Calculated properties

DD-r2SCANH gives monoclinic Sc2AlN3 (C2/c) a theoretical E_g of 1.8 eV.
r2SCAN meta-GGA predicts that In2Ga3P2As3 (Imm2) has a V/N of 24 Å³/atom.